Calculated properties

* substrate-free cubic CeO2 film (Fm-3m fluorite phase, (100) orientation, 6 cation layers), 29 Å² surface cell, 1 × (one O swapped for 2 Cl) on each of the top and bottom faces: r2SCAN+rVV10 (remark: not checked against measurements) surface stress along the cell's 5.43 Å edge (positive if tensile) -2.97 N/m, surface stress perpendicular to the cell's 5.43 Å edge (positive if tensile) -2.98 N/m, magnitude of the shear surface stress along the cell's 5.43 Å edge 0.15 N/m